First-principles data

- the reaction CH2CHCH2* → CH2CHCH* + H* on Si-terminated PtSi(011) (axes b < a < c): harmonic transition-state theory on optB88-vdW//rev-vdW-DF2 (remark: the same calculation in rev-vdW-DF2 missed its lab check on barriers) log10 of the forward rate constant in s⁻¹ (200 °C) 3.1, log10 of the forward rate constant in s⁻¹ (300 °C) 4.9, log10 of the forward rate constant in s⁻¹ (400 °C) 6.1, log10 of the backward rate constant in s⁻¹ (300 °C, per site at unit coverages) -0.3